Q: What does rev-vdW-DF2 give for a neutral Si vacancy defect (Vac_{Si}) in hexagonal Sc3Cu4Si2 [P-62m] (supercell of 27 atoms)?
A: The DOS within ~0.4 eV of EF is 0.575 states/eV per atom.

Task: estimate the rev-vdW-DF2 result for Ba substituting for Y in YB6 [Pm-3m] (1 in 4).
Answer: DOS within ~0.4 eV of EF 0.114 states/eV per atom

Task: estimate the GGA-PBEsol result for cubic TiCo [Pm-3m].
Answer: DOS within ~0.4 eV of EF 1.133 states/eV per atom, spin polarization near the Fermi level 11.90 % and highest spin moment of any atom 0.768 μ_B

Q: What does GGA-PBEsol give for orthorhombic HfFeP [Pnma]?
A: The DOS within ~0.4 eV of EF is 0.671 states/eV per atom.

Task: estimate the GGA-PBEsol result for a neutral In vacancy defect (Vac_{In}) in cubic YIn3N4 [Pm-3m] (supercell of 32 atoms).
Answer: DOS within ~0.4 eV of EF 0.563 states/eV per atom

Task: estimate the rev-vdW-DF2 result for neutral Te on the Se site (Te_{Se}) in trigonal PtSeTe [P-3m1] (supercell of 24 atoms).
Answer: DOS within ~0.4 eV of EF 0.375 states/eV per atom

Task: estimate the LDA result for tetragonal Ta4RhCo [P4/mcc].
Answer: DOS within ~0.4 eV of EF 0.872 states/eV per atom

Task: estimate the HISS result for MgY2Rh3 [P-3m1].
Answer: DOS within ~0.4 eV of EF 0.241 states/eV per atom

Q: What does OFR2 give for Ga substituting for Sn (site 1 of 2) in SnGe3Si [R3m] (1 in 6)?
A: The DOS within ~0.4 eV of EF is 0.101 states/eV per atom.

Q: What does HSE03 give for Ti5Ge2Si [Fmmm]?
A: The DOS within ~0.4 eV of EF is 0.853 states/eV per atom.

Task: estimate the GGA-PBEsol result for Cd substituting for Sc in Y2ScAg [P4/mmm] (1 in 8).
Answer: DOS within ~0.4 eV of EF 1.353 states/eV per atom

Q: What does r²SCAN give for I substituting for Te in a sheet of Ga2S2Te (1 in 12)?
A: The DOS within ~0.4 eV of EF is 0.227 states/eV per atom.